{"compound": "NbWMo₂", "space_group": "P4/mmm", "method": "DFT-r2SCAN", "D(E_F) [per eV per atom]": 0.46}
{"compound": "LaRh₄Ge₆", "space_group": "I4̄2m", "method": "DFT-r2SCAN", "D(E_F) [per eV per atom]": 0.31}
{"compound": "LaFe2Ga", "space_group": "Pmma", "method": "DFT-r2SCAN", "D(E_F) [per eV per atom]": 0.58}
{"compound": "Ni₄Be₃Si", "space_group": "R3̄m", "method": "DFT-r2SCAN", "D(E_F) [per eV per atom]": 0.52}